Calculated properties

Mercury-site silver in ordered Rb0.5Na0.5HgBr3 (R-3) (1 of 8 replaced) was studied in GGA-PBEsol, where its M_tot per cell equals 1 μB and its highest spin magnetic moment among all atomic sites equals 0.279 μB.

the YSeF (10-10) surface (P63/mmc) (slab thickness = 3.5 Å) was studied in HSE06 hybrid DFT, where its computed minimum direct band gap equals 3.033 eV.

A neutral missing aluminum atom in ordered In0.6Al0.4N (Imm2) (30-atom cell, μ_i = μ_i(pure element)) was studied in HSE06 hybrid DFT (remark: doubtful: it includes the strain energy of another functional's geometry), where its energy of formation equals 9.25 eV.

A sheet of HfTi2Se6 (P-31m) (2 layers) was studied in HSEsol (remark: doubtful: this k-mesh is coarse for a metal), where its electron affinity equals 5.28 eV.

A sheet of HfVS2Te2 (P2/m) (2 layers) was studied in r2SCAN meta-GGA, where its net magnetization equals 0.21 Bohr magnetons per atom.

CaMnRuGe2 (I-4m2) was studied in HSE06 hybrid DFT, where its net magnetization equals 0.62 Bohr magnetons per atom.

MgZn5Ge3O12 (P1) was studied in SevenNet-l3i5 (machine-learned potential), where its bulk modulus B equals 107 GPa.

Sr3CaPt2Pd (R3m) was studied in r2SCAN+SOC, where its density of electronic states g(E) within roughly 0.4 eV on either side of the Fermi level equals 0.309 states/eV per atom and its mixing enthalpy with respect to R-3m Ca4Pt2Pd and R-3m Sr4Pt2Pd equals 18.96 meV per atom.

Ca6S5 (C2/m) was studied in GGA-PBEsol, where its lowest optical phonon frequency at Γ (imaginary shown as negative) equals 126.6 1/cm.

Mn5FeCo4 (P4/mmm) was studied in GGA-PBEsol, where its lowest optical phonon frequency at Γ (imaginary shown as negative) equals 98.45 1/cm.

Indium-site tin (4-fold site) in CaIn5O8 (F-43m) (1 of 20 replaced) was studied in r2SCAN+SOC (remark: doubtful), where its ΔE_sub equals 0.59 eV.

the FePt2 (10-10) surface (P-62m) (slab thickness = 19.1 Å) was studied in GGA-PBEsol, where its density of electronic states g(E) within roughly 0.2 eV on either side of the Fermi level equals 0.822 states/eV per atom, its spin polarization near E_F equals -41.83 % and its highest spin magnetic moment among all atomic sites equals 3.189 μB.

TaNbRh6 (P4/mmm) was studied in vdW-DF-cx (remark: doubtful: it includes the strain energy of another functional's geometry), where its mixing enthalpy with respect to Pm-3m TaRh3 and Pm-3m NbRh3 equals 0.665 meV per atom.

the Yb3Co (100) surface (Pnma) (slab thickness = 3.6 Å) was studied in r2SCAN+rVV10, where its net magnetization equals 0.35 Bohr magnetons per atom.

Within r2SCAN meta-GGA, WMoCuAl5 (P4/mmm) is found to have a density of electronic states g(E) within roughly 0.4 eV on either side of the Fermi level of 0.128 states/eV per atom.

A neutral missing scandium atom in ScTiIr (P31m) (calculated in a cell of 27 atoms) was studied in MVS, where its density of electronic states g(E) within roughly 0.4 eV on either side of the Fermi level equals 0.948 states/eV per atom.

Within optPBE-vdW, the (100) surface of Pd8AgZn2 (C2/m) (6.5 Å film) (remark: doubtful: the average over energy may be far from the value at the Fermi level itself, and can even change the other way) is found to have a density of electronic states g(E) within roughly 0.2 eV on either side of the Fermi level of 0.944 states/eV per atom.

Within PET-MAD-S 1.6 (machine-learned potential), Ba2PbF6 (Immm) (remark: without LO-TO splitting) is found to have a top zone-centre optical mode of 310 1/cm.

Within r2SCAN meta-GGA, the double perovskite Sr2InReO6 (010) surface (slab thickness = 8.6 Å) is found to have a net magnetization of 0.20 Bohr magnetons per atom.

the Co2GaGe2 (0001) surface (P-3m1) (slab thickness = 14.1 Å) was studied in rMS-RPBEl, where its density of electronic states g(E) within roughly 0.2 eV on either side of the Fermi level equals 0.402 states/eV per atom.

Within HSE06 hybrid DFT, the BaMnIrAs2 (100) surface (I-4m2) (slab thickness = 5.9 Å) (remark: not the ground state) is found to have a work function of 2.99 eV.

Mg2Pd2Ag3Au9 (C2) was studied in PET-OMat-S (machine-learned potential), where its modulus of rigidity (Hill average) equals 26.35 GPa, its E_Hill equals 73.46 GPa, its highest Γ-point phonon frequency of the simulation cell equals 239.2 1/cm, its mixing enthalpy with respect to I4/mmm MgPdAu6 and I4/mmm MgPdAg6 equals -15.00 meV per atom, its Poisson's ratio from the Hill-averaged bulk and shear moduli equals 0.394 and its v_L (polycrystal) equals 3.277 km s⁻¹.

Within HSE06 hybrid DFT, gold-site zirconium in L12 AuCu3 (Pm-3m) (1 of 8 replaced) is found to have a density of electronic states g(E) within roughly 0.4 eV on either side of the Fermi level of 0.276 states/eV per atom.

V6IrAl (Pm-3) was studied in MS-PBEl, where its density of electronic states g(E) within roughly 0.4 eV on either side of the Fermi level equals 0.891 states/eV per atom.